Crystal	Space group	Method	Remark	Result
LuCr2AlO6	R3	PBEsol	-	elastic stiffness c44 114.2 GPa; highest spin moment of any atom 2.529 μB; Hill-averaged Poisson ratio 0.301; longitudinal acoustic velocity (polycrystalline average) 7.175 km/s; v_t (polycrystal) 3.825 km/s; Debye temperature derived from elastic moduli 588.0 K
ScHfLuTi5	Amm2	mBEEF	doubtful: it includes the strain energy of another functional's geometry	formation energy from the elements 0.09 eV per atom